r2SCAN meta-GGA gives Na₂ZnSiS₄ (space group I-4, #82) a crystallographic density D_x of 2.52 g/cc, a formation energy with respect to competing phases of 17 meV per atom and an atomization energy per atom of 3.64 eV per atom. r2SCAN+rVV10 predicts that rhombohedral Al₂O₃ (11-23) with an orthorhombic TlF (100) overlayer has an interface separation energy of 1.21 J/m^2, a minimum distance across the interface d_min of 1.71 Å and an interface dipole of -0.861 eV. r2SCAN+rVV10 with HSE06 band edges gives a tetragonal FePt (001) contact to cubic ZnS (100), fit 2 (remark: this method failed a lab check: a barrier's change between two metals on one substrate) an n-SBH of 1.80 eV and a p-SBH of 1.60 eV. HSE06 + SOC predicts that the In₀.₈₇₅Ga₀.₁₂₅As₀.₄₃₇₅P₀.₅₆₂₅–In₀.₃₁₂₅Al₀.₆₈₇₅As₀.₉₃₇₅P₀.₀₆₂₅ heterointerface, (001) orientation, at the in-plane lattice constant of InP has a band offset CBM(In₀.₃₁₂₅Al₀.₆₈₇₅As₀.₉₃₇₅P₀.₀₆₂₅) − CBM(In₀.₈₇₅Ga₀.₁₂₅As₀.₄₃₇₅P₀.₅₆₂₅) of 0.711 eV, a band offset VBM(In₀.₈₇₅Ga₀.₁₂₅As₀.₄₃₇₅P₀.₅₆₂₅) − VBM(In₀.₃₁₂₅Al₀.₆₈₇₅As₀.₉₃₇₅P₀.₀₆₂₅) of 0.0816 eV, a theoretical band gap of In₀.₈₇₅Ga₀.₁₂₅As₀.₄₃₇₅P₀.₅₆₂₅ of 0.939 eV and a theoretical band gap of In₀.₃₁₂₅Al₀.₆₈₇₅As₀.₉₃₇₅P₀.₀₆₂₅ of 1.73 eV.